Crystal	Space group	Method	Remark	E$_{form}$ [eV atom⁻¹]
Cs2HgClBr3	Immm	PBEsol+D3(BJ)	doubtful: it includes the strain energy of another functional's geometry	-1.50
CsNaZnS2	C2/c	GGA-PBEsol	-	-1.05
YScSi	I4/mmm, #139	r²SCAN	-	-0.75
NbMo$_{4}$	I4/m, #87	MACE-MPA-0 (machine-learned potential)	-	-0.07